DFT results

| compound | system | method | remark | σ of ε(+1/0) − E_VBM over sites [eV] |
|---|---|---|---|---|
| amorphous Al–Hf–O (25 at.% Al, 12.5 at.% Hf and 62.5 at.% O) | Si_Al center | HSE | this method failed its lab check; a learned potential made the glass; the carrier often lies away from the defect | 0.18 |